DFT results

## Sc2PdSn in P21/m
r²SCAN results
shear modulus G: 41.0 GPa
modulus of elasticity in tension: 107 GPa
Poisson's ratio σ: 0.30
crystallographic density Dx: 6.24 g/cm³
B: 88.1 GPa
AU: 1.3

## Ba3Pt2Sb3 (barium platinum antimonide) in Cmcm, orthorhombic
r2SCAN+rVV10 results
bulk modulus B0: 50 GPa

## Nb2CrB2 (niobium chromium boride) in P4/mbm, tetragonal
r²SCAN results
unscreened Drude plasma frequency ħω_p: 2.93 eV
minimum principal-axis bare plasma energy ħω_p,min: 2.79 eV
ħω of the lowest plasmon: 22.63 eV
total solar absorptance of an opaque surface: 42 %
visible transmittance T_vis at a film thickness of 10 nm: 18 %
spectral width of the hyperbolic regime: 0.00 eV

## C12H10Cl2N2Zn in P-1, triclinic
r2SCAN+rVV10 results
density of states effective mass for electrons: 5.4 m₀
effective conduction band density of states (300 K): 3.2e+20 cm^-3
energy offset of the second conduction band from the first: 0.09 eV
effective mass of holes: 3.2 m₀
hole DOS mass mdh: 4.6 m₀
VB effective density of states at 300 K: 2.5e+20 cm^-3